First-principles data

Sr2BiVO6 (space group Cmc2_1, no. 36), electrons as charge carriers
functional: HSE06+SOC
thermoelectric power at 600 K and a carrier density of 1e+18 cm⁻³: -658 μV/K
thermoelectric power at 600 K and a carrier density of 1e+19 cm⁻³: -460 μV/K
thermoelectric power at 600 K and a carrier density of 1e+20 cm⁻³: -262 μV/K
thermoelectric power at 600 K and a carrier density of 1e+21 cm⁻³: -63 μV/K